Relaxed structures from a DFT study of Cr on Ge's site at the 30° Shockley partial in Ge (Fd-3m)

They can include metastable forms and reference structures, such as a clean host or a free molecule. Learned potentials proposed many of the starting structures, and made any amorphous part.

The defect in the dipole's cell (CrGe575, net moment 4 μB), relaxed in r2SCAN:
576
Lattice="21.4749 -19.7064 0.976 20.3655 19.7064 -0.8394 0 0 16.0607" pbc="T T T"
Ge 12.51 9.427 -0.345
Ge 28.771 10.251 -0.274
Ge 17.221 6.146 -0.168
Ge 26.496 6.958 -0.179
Ge 19.521 9.419 -0.156
Ge 26.471 9.409 -0.196
Ge 14.849 10.242 -0.225
Ge 14.87 12.714 -0.209
Ge 17.278 3.687 -0.095
Ge 24.25 3.682 -0.071
Ge 24.189 6.138 -0.133
Ge 19.544 6.959 -0.137
Ge 21.841 10.234 -0.15
Ge 21.847 12.694 -0.123
Ge 17.21 13.525 -0.139
Ge 24.163 13.514 -0.148
Ge 17.265 15.989 -0.06
Ge 24.202 15.972 -0.082
Ge 21.945 2.86 -0.05
Ge 19.608 16.809 -0.036
Ge 19.748 -0.417 0.088
Ge 15.197 0.405 0.073
Ge 22.048 0.402 0.069
Ge 12.933 -0.43 0.153
Ge 12.968 -2.901 0.287
Ge 26.899 -2.868 0.267
Ge 29.324 -6.957 0.417
Ge 31.678 -3.604 0.438
Ge 10.746 -6.303 0.462
Ge 31.653 -6.096 0.512
Ge 10.739 -3.896 0.458
Ge 8.408 -7.023 0.585
Ge 6.138 -2.894 0.698
Ge 34.042 -2.773 0.687
Ge 6.201 -0.408 0.872
Ge 3.944 0.429 0.971
Ge 41.271 -0.424 1.111
Ge 38.977 0.407 1.166
Ge 4.23 2.887 1.202
Cr 34.162 -0.373 1.315
Ge 6.599 3.689 1.278
Ge 6.647 6.157 1.367
Ge 34.567 3.738 1.513
Ge 34.581 6.182 1.548
Ge 8.996 6.944 1.577
Ge 11.345 10.281 1.632
Ge 13.71 6.139 1.742
Ge 29.963 7.004 1.688
Ge 29.943 9.444 1.702
Ge 9.598 -0.652 1.791
Ge 11.433 2.811 1.751
Ge 32.268 2.928 1.786
Ge 13.753 3.672 1.829
Ge 27.671 6.148 1.816
Ge 16.038 6.961 1.822
Ge 16.024 9.426 1.795
Ge 18.353 10.24 1.846
Ge 25.312 10.226 1.819
Ge 25.311 12.677 1.84
Ge 18.458 2.862 1.937
Ge 25.425 2.863 1.937
Ge 20.772 3.679 1.945
Ge 27.722 3.692 1.881
Ge 20.712 6.137 1.881
Ge 23.026 6.953 1.874
Ge 23 9.409 1.855
Ge 18.366 12.704 1.872
Ge 20.694 13.52 1.891
Ge 23.069 16.806 1.948
Ge 25.562 0.405 2.031
Ge 20.745 15.98 1.965
Ge 16.286 -0.42 2.134
Ge 23.258 -0.418 2.065
Ge 30.125 -0.37 2.077
Ge 11.747 0.384 2.133
Ge 18.587 0.407 2.092
Ge 18.755 -16.825 2.196
Ge 21.077 -15.99 2.173
Ge 21.071 -3.691 2.209
Ge 16.421 -2.877 2.225
Ge 23.385 -2.874 2.213
Ge 21.136 -13.53 2.252
Ge 16.519 -12.696 2.311
Ge 23.462 -12.71 2.264
Ge 16.524 -10.244 2.337
Ge 23.481 -10.247 2.297
Ge 18.835 -9.423 2.295
Ge 25.81 -9.433 2.342
Ge 18.813 -6.967 2.281
Ge 25.801 -6.968 2.321
Ge 14.172 -6.167 2.349
Ge 21.127 -6.149 2.268
Ge 14.128 -3.712 2.292
Ge 28.1 -3.679 2.313
Ge 28.131 -6.146 2.398
Ge 9.58 -3.009 2.432
Ge 30.42 -2.808 2.376
Ge 30.492 -10.275 2.506
Ge 11.896 -9.465 2.462
Ge 11.881 -7.025 2.481
Ge 32.838 -6.935 2.556
Ge 7.253 -6.218 2.61
Ge 32.293 0.593 2.596
Ge 35.174 -6.107 2.743
Ge 7.275 -3.778 2.651
Ge 35.194 -3.613 2.763
Ge 7.576 0.377 2.796
Ge 37.573 -2.863 2.918
Ge 2.827 -0.427 2.971
Ge 0.542 0.416 3.029
Ge 37.777 -0.395 3.148
Ge 35.496 0.485 3.257
Ge 7.8 2.825 3.268
Ge 35.696 2.923 3.506
Ge 10.175 6.084 3.62
Ge 33.432 7.006 3.576
Ge 10.171 3.586 3.683
Ge 31.109 3.886 3.728
Ge 31.093 6.291 3.714
Ge 12.509 6.944 3.72
Ge 12.512 9.43 3.668
Ge 28.789 10.235 3.738
Ge 17.216 6.14 3.847
Ge 26.508 6.964 3.829
Ge 26.478 9.416 3.816
Ge 14.844 10.261 3.781
Ge 14.857 12.741 3.789
Ge 14.949 2.854 3.881
Ge 28.879 2.885 3.892
Ge 17.272 3.679 3.922
Ge 24.257 3.68 3.94
Ge 24.201 6.137 3.879
Ge 19.539 6.956 3.878
Ge 19.521 9.417 3.855
Ge 21.842 10.235 3.863
Ge 21.855 12.696 3.887
Ge 17.201 13.535 3.875
Ge 24.175 13.514 3.863
Ge 17.248 16.001 3.947
Ge 24.223 15.974 3.926
Ge 28.898 0.414 4.039
Ge 21.952 2.861 3.963
Ge 19.591 16.812 3.982
Ge 19.796 -0.415 4.089
Ge 26.634 -0.418 4.1
Ge 15.074 0.401 4.121
Ge 22.095 0.405 4.069
Ge 22.215 -16.818 4.172
Ge 17.636 -15.969 4.233
Ge 24.555 -15.987 4.193
Ge 17.595 -3.696 4.233
Ge 24.565 -3.695 4.245
Ge 19.898 -2.872 4.205
Ge 12.767 -0.456 4.231
Ge 17.672 -13.517 4.301
Ge 24.619 -13.525 4.276
Ge 19.986 -12.698 4.269
Ge 26.958 -12.713 4.339
Ge 19.996 -10.24 4.3
Ge 22.315 -9.425 4.301
Ge 15.345 -6.974 4.344
Ge 22.295 -6.966 4.286
Ge 17.651 -6.152 4.29
Ge 24.617 -6.154 4.312
Ge 12.97 -2.904 4.308
Ge 26.882 -2.867 4.282
Ge 13.068 -10.269 4.439
Ge 26.987 -10.243 4.364
Ge 15.367 -9.425 4.354
Ge 29.337 -6.943 4.434
Ge 29.326 -9.427 4.484
Ge 10.699 -6.175 4.485
Ge 31.672 -6.076 4.527
Ge 10.682 -3.712 4.489
Ge 31.685 -3.577 4.458
Ge 8.405 -7.023 4.6
Ge 6.183 -2.925 4.702
Ge 34.073 -2.807 4.824
Ge 6.4 -0.458 4.817
Ge 4.098 0.408 4.932
Ge 41.202 -0.421 5.149
Ge 32.263 0.678 5.094
Ge 38.905 0.419 5.21
Ge 4.254 2.877 5.204
Ge 34.43 -0.377 5.287
Ge 6.614 3.681 5.273
Ge 6.657 6.151 5.37
Ge 34.579 3.809 5.519
Ge 34.586 6.235 5.575
Ge 9.002 6.942 5.586
Ge 11.344 10.279 5.647
Ge 32.279 3.037 5.672
Ge 29.94 9.457 5.747
Ge 11.403 2.793 5.78
Ge 13.736 3.654 5.849
Ge 13.699 6.127 5.759
Ge 27.661 6.158 5.84
Ge 16.03 6.956 5.833
Ge 29.952 7.022 5.757
Ge 16.021 9.425 5.799
Ge 25.312 10.222 5.834
Ge 18.464 2.861 5.948
Ge 27.707 3.703 5.888
Ge 20.715 6.137 5.891
Ge 23.029 6.952 5.883
Ge 23 9.408 5.867
Ge 18.353 10.237 5.855
Ge 18.371 12.701 5.875
Ge 25.307 12.672 5.86
Ge 20.699 13.518 5.899
Ge 30.224 -0.362 5.996
Ge 25.414 2.866 5.962
Ge 20.775 3.679 5.957
Ge 20.755 15.979 5.967
Ge 23.082 16.808 5.951
Ge 16.325 -0.422 6.099
Ge 23.22 -0.419 6.117
Ge 18.616 0.406 6.074
Ge 25.509 0.41 6.101
Ge 18.748 -16.818 6.224
Ge 21.074 -15.987 6.195
Ge 21.067 -3.69 6.227
Ge 16.426 -2.878 6.232
Ge 23.379 -2.874 6.232
Ge 21.132 -13.526 6.27
Ge 16.531 -12.679 6.325
Ge 23.457 -12.703 6.283
Ge 23.482 -10.241 6.313
Ge 18.839 -9.417 6.313
Ge 18.812 -6.962 6.302
Ge 25.806 -6.96 6.336
Ge 21.125 -6.147 6.288
Ge 14.134 -3.715 6.312
Ge 28.103 -3.663 6.329
Ge 11.576 0.358 6.255
Ge 16.528 -10.231 6.354
Ge 25.812 -9.426 6.36
Ge 11.885 -7.028 6.445
Ge 14.178 -6.169 6.357
Ge 28.137 -6.134 6.411
Ge 30.433 -2.802 6.397
Ge 30.494 -10.278 6.519
Ge 11.897 -9.465 6.451
Ge 32.835 -6.94 6.576
Ge 7.247 -6.224 6.631
Ge 9.549 -3.001 6.58
Ge 7.253 -3.787 6.699
Ge 35.179 -6.143 6.779
Ge 35.211 -3.669 6.852
Ge 37.577 -2.878 6.949
Ge 2.893 -0.423 6.92
Ge 7.396 0.414 6.917
Ge 0.603 0.417 6.988
Ge 37.741 -0.409 7.225
Ge 9.531 -0.648 7.252
Ge 7.764 2.847 7.301
Ge 35.44 0.451 7.373
Ge 35.655 2.917 7.499
Ge 10.166 6.086 7.639
Ge 33.426 7.026 7.604
Ge 10.153 3.592 7.704
Ge 31.147 3.733 7.744
Ge 31.128 6.187 7.73
Ge 12.504 6.941 7.735
Ge 12.512 9.425 7.681
Ge 26.47 9.412 7.835
Ge 14.852 10.238 7.796
Ge 28.77 10.255 7.759
Ge 14.876 12.709 7.808
Ge 14.963 2.853 7.893
Ge 28.865 2.899 7.9
Ge 17.279 3.684 7.932
Ge 17.223 6.143 7.855
Ge 24.188 6.14 7.898
Ge 19.545 6.958 7.89
Ge 26.494 6.962 7.851
Ge 19.523 9.418 7.867
Ge 21.844 10.233 7.877
Ge 21.85 12.693 7.901
Ge 17.216 13.518 7.885
Ge 24.166 13.512 7.879
Ge 24.204 15.971 7.944
Ge 29.045 0.449 8
Ge 21.942 2.86 7.982
Ge 24.246 3.685 7.96
Ge 17.277 15.98 7.96
Ge 19.618 16.807 7.991
Ge 19.745 -0.416 8.121
Ge 26.747 -0.41 8.086
Ge 15.199 0.404 8.103
Ge 22.043 0.404 8.103
Ge 22.234 -16.819 8.179
Ge 24.571 -15.99 8.196
Ge 19.89 -2.872 8.223
Ge 12.934 -0.43 8.183
Ge 17.612 -15.982 8.253
Ge 17.661 -13.523 8.32
Ge 24.626 -13.528 8.283
Ge 19.979 -12.705 8.287
Ge 26.965 -12.722 8.348
Ge 19.995 -10.245 8.316
Ge 22.315 -9.426 8.318
Ge 22.299 -6.965 8.301
Ge 17.64 -6.149 8.308
Ge 24.622 -6.15 8.327
Ge 17.586 -3.692 8.251
Ge 24.568 -3.689 8.259
Ge 12.969 -2.901 8.317
Ge 26.89 -2.864 8.299
Ge 26.988 -10.25 8.377
Ge 15.361 -9.427 8.374
Ge 15.334 -6.976 8.364
Ge 13.047 -10.237 8.462
Ge 29.324 -9.432 8.498
Ge 29.329 -6.947 8.45
Ge 10.747 -6.304 8.494
Ge 31.664 -6.089 8.547
Ge 10.739 -3.897 8.489
Ge 31.666 -3.592 8.487
Ge 8.408 -7.021 8.617
Ge 6.141 -2.896 8.725
Ge 34.041 -2.83 8.873
Ge 6.206 -0.41 8.895
Ge 3.95 0.429 8.991
Ge 41.301 -0.427 9.127
Ge 39.019 0.414 9.183
Ge 4.232 2.886 9.231
Ge 6.601 3.688 9.307
Ge 34.259 -0.386 9.371
Ge 6.647 6.155 9.396
Ge 34.566 3.769 9.55
Ge 34.582 6.207 9.587
Ge 8.996 6.94 9.606
Ge 29.953 7.022 9.733
Ge 29.939 9.458 9.742
Ge 11.346 10.269 9.661
Ge 9.597 -0.653 9.82
Ge 11.433 2.81 9.78
Ge 32.261 3.002 9.781
Ge 13.71 6.136 9.77
Ge 16.041 6.952 9.846
Ge 16.03 9.413 9.814
Ge 13.753 3.67 9.859
Ge 27.711 3.702 9.914
Ge 20.71 6.139 9.911
Ge 27.664 6.157 9.851
Ge 23.025 6.955 9.905
Ge 22.999 9.411 9.885
Ge 18.357 10.233 9.871
Ge 25.311 10.227 9.851
Ge 18.375 12.695 9.895
Ge 25.31 12.678 9.871
Ge 20.7 13.515 9.918
Ge 18.457 2.864 9.968
Ge 25.417 2.867 9.971
Ge 20.771 3.681 9.976
Ge 20.755 15.975 9.991
Ge 23.076 16.805 9.975
Ge 23.249 -0.417 10.103
Ge 30.094 -0.392 10.077
Ge 18.586 0.408 10.126
Ge 25.547 0.41 10.073
Ge 18.766 -16.82 10.228
Ge 21.086 -15.988 10.202
Ge 21.068 -3.69 10.24
Ge 23.38 -2.873 10.245
Ge 16.286 -0.419 10.166
Ge 11.746 0.383 10.163
Ge 21.138 -13.528 10.282
Ge 16.525 -12.69 10.346
Ge 23.464 -12.71 10.295
Ge 23.482 -10.247 10.327
Ge 18.836 -9.421 10.326
Ge 18.813 -6.966 10.312
Ge 21.126 -6.148 10.3
Ge 14.128 -3.71 10.323
Ge 28.086 -3.68 10.348
Ge 16.422 -2.876 10.257
Ge 16.525 -10.239 10.37
Ge 25.81 -9.433 10.373
Ge 25.8 -6.968 10.352
Ge 14.172 -6.165 10.381
Ge 28.128 -6.147 10.431
Ge 30.408 -2.823 10.427
Ge 32.248 0.64 10.405
Ge 30.492 -10.28 10.535
Ge 11.895 -9.458 10.502
Ge 11.88 -7.02 10.517
Ge 9.579 -3.009 10.462
Ge 32.842 -6.952 10.589
Ge 7.252 -6.217 10.643
Ge 7.274 -3.778 10.682
Ge 35.193 -6.17 10.783
Ge 7.573 0.375 10.826
Ge 35.238 -3.703 10.857
Ge 37.608 -2.901 10.953
Ge 2.846 -0.429 10.992
Ge 0.568 0.414 11.048
Ge 37.901 -0.442 11.176
Ge 35.642 0.388 11.275
Ge 7.798 2.822 11.298
Ge 35.698 2.872 11.498
Ge 10.174 6.079 11.65
Ge 33.434 7 11.621
Ge 10.17 3.583 11.713
Ge 31.095 6.284 11.745
Ge 12.508 6.936 11.749
Ge 12.512 9.419 11.698
Ge 31.109 3.875 11.762
Ge 14.855 10.221 11.807
Ge 28.786 10.239 11.778
Ge 14.881 12.684 11.819
Ge 14.948 2.855 11.913
Ge 28.875 2.888 11.918
Ge 17.215 6.141 11.878
Ge 24.197 6.14 11.913
Ge 19.538 6.956 11.909
Ge 26.504 6.968 11.866
Ge 19.52 9.417 11.887
Ge 26.475 9.42 11.85
Ge 21.841 10.235 11.895
Ge 21.855 12.695 11.919
Ge 17.214 13.508 11.903
Ge 24.174 13.514 11.895
Ge 21.951 2.863 11.996
Ge 17.271 3.68 11.953
Ge 24.255 3.683 11.975
Ge 17.272 15.969 11.987
Ge 24.223 15.974 11.959
Ge 19.608 16.802 12.011
Ge 19.794 -0.414 12.124
Ge 26.651 -0.415 12.127
Ge 22.093 0.406 12.107
Ge 28.921 0.417 12.064
Ge 22.221 -16.82 12.202
Ge 24.559 -15.988 12.223
Ge 19.897 -2.871 12.237
Ge 15.072 0.402 12.153
Ge 17.633 -15.99 12.262
Ge 17.67 -13.53 12.332
Ge 24.62 -13.526 12.306
Ge 19.984 -12.706 12.299
Ge 19.993 -10.246 12.33
Ge 22.313 -9.429 12.331
Ge 22.293 -6.969 12.316
Ge 17.651 -6.152 12.321
Ge 24.615 -6.156 12.343
Ge 17.594 -3.696 12.265
Ge 24.56 -3.696 12.275
Ge 12.97 -2.902 12.34
Ge 26.875 -2.866 12.316
Ge 12.764 -0.455 12.262
Ge 26.959 -12.716 12.369
Ge 26.986 -10.245 12.394
Ge 15.367 -9.426 12.388
Ge 15.344 -6.974 12.376
Ge 13.068 -10.272 12.476
Ge 29.325 -9.433 12.514
Ge 29.335 -6.95 12.463
Ge 10.697 -6.171 12.519
Ge 10.68 -3.708 12.521
Ge 31.693 -3.601 12.493
Ge 8.403 -7.02 12.636
Ge 31.673 -6.095 12.557
Ge 6.182 -2.924 12.734
Ge 34.091 -2.863 12.861
Ge 6.398 -0.458 12.85
Ge 4.095 0.406 12.967
Ge 32.35 0.613 12.977
Ge 41.253 -0.432 13.172
Ge 38.979 0.406 13.234
Ge 4.253 2.875 13.236
Ge 34.507 -0.44 13.264
Ge 6.613 3.678 13.304
Ge 6.655 6.148 13.401
Ge 34.602 3.741 13.549
Ge 34.596 6.186 13.601
Ge 9 6.937 13.616
Ge 32.301 2.967 13.667
Ge 11.342 10.267 13.676
Ge 11.401 2.793 13.811
Ge 13.698 6.126 13.792
Ge 29.96 7.004 13.795
Ge 16.022 9.419 13.84
Ge 29.943 9.444 13.78
Ge 13.735 3.654 13.881
Ge 27.713 3.7 13.922
Ge 20.713 6.139 13.924
Ge 27.663 6.154 13.87
Ge 16.03 6.952 13.869
Ge 23.026 6.954 13.917
Ge 22.998 9.409 13.9
Ge 18.353 10.233 13.891
Ge 25.309 10.223 13.868
Ge 18.372 12.697 13.916
Ge 25.304 12.674 13.894
Ge 20.699 13.516 13.934
Ge 30.29 -0.375 13.987
Ge 18.462 2.864 13.981
Ge 25.419 2.865 13.993
Ge 20.774 3.681 13.989
Ge 20.756 15.977 14.006
Ge 23.081 16.808 13.985
Ge 16.322 -0.421 14.131
Ge 23.234 -0.418 14.148
Ge 18.613 0.408 14.107
Ge 25.529 0.408 14.133
Ge 21.075 -15.989 14.225
Ge 18.753 -16.826 14.255
Ge 21.133 -13.529 14.301
Ge 23.458 -12.705 14.313
Ge 23.481 -10.243 14.343
Ge 18.837 -9.423 14.344
Ge 18.811 -6.967 14.332
Ge 21.124 -6.15 14.318
Ge 14.133 -3.715 14.344
Ge 21.067 -3.691 14.258
Ge 16.425 -2.878 14.263
Ge 23.379 -2.874 14.264
Ge 11.573 0.358 14.286
Ge 16.53 -12.694 14.356
Ge 16.526 -10.242 14.384
Ge 25.811 -9.429 14.39
Ge 25.806 -6.962 14.365
Ge 14.177 -6.17 14.388
Ge 28.137 -6.139 14.44
Ge 28.103 -3.667 14.353
Ge 30.437 -2.819 14.423
Ge 30.491 -10.284 14.549
Ge 11.896 -9.466 14.483
Ge 11.884 -7.029 14.476
Ge 32.834 -6.955 14.608
Ge 9.547 -2.998 14.612
Ge 7.244 -6.221 14.665
Ge 7.251 -3.784 14.732
Ge 35.194 -6.205 14.787
Ge 35.231 -3.759 14.865
Ge 37.586 -2.903 14.967
Ge 2.891 -0.423 14.961
Ge 0.6 0.412 15.035
Ge 7.391 0.414 14.952
Ge 37.79 -0.432 15.204
Ge 9.528 -0.646 15.286
Ge 7.763 2.847 15.333
Ge 35.487 0.305 15.399
Ge 35.659 2.812 15.529
Ge 33.435 7.003 15.625
Ge 10.152 3.593 15.736
Ge 10.165 6.087 15.671
Ge 31.183 3.666 15.777
Ge 31.148 6.137 15.753
Ge 12.503 6.942 15.768
Ge 14.962 2.854 15.925
Ge 28.881 2.887 15.925
Ge 29.108 0.442 16.024
Ge 26.79 -0.412 16.11
Ge 22.229 -16.821 16.212
Ge 24.567 -15.993 16.228
Ge 17.593 -16.003 16.282
Ge 24.623 -13.531 16.314
Ge 19.975 -12.712 16.317
Ge 19.993 -10.25 16.346
Ge 22.313 -9.428 16.348
Ge 22.3 -6.967 16.331
Ge 17.639 -6.152 16.337
Ge 17.586 -3.694 16.281
Ge 24.573 -3.688 16.288
Ge 19.89 -2.873 16.253
Ge 17.657 -13.541 16.35
Ge 26.963 -12.726 16.379
Ge 26.985 -10.255 16.407
Ge 15.36 -9.433 16.402
Ge 15.333 -6.981 16.393
Ge 24.624 -6.15 16.357
Ge 13.05 -10.255 16.485
Ge 29.32 -9.44 16.528
